Formula & System & Method & Remark & Closest approach of the projectile to any Ge atom [Å] & Closest approach of the projectile to any Si atom [Å] & Greatest recoil energy of any of the slab's Si atoms [eV] & Greatest recoil energy of any of the slab's Ge atoms [eV] \\
\hline
pristine Si$_{0.5}$Ge$_{0.5}$(100) in the p(2×2) asymmetric-dimer configuration & one impact of a neutral 50 eV Ar atom, perpendicular impact, aimed 0.68 Å laterally from a Ge atom lying 4.4 Å beneath the top and 1.25 Å from a Si atom 5.8 Å beneath the top, 0 K slab & r²SCAN molecular dynamics & one trajectory, not a mean & 1.36 & 2.02 & 6.64 & 30.04 \\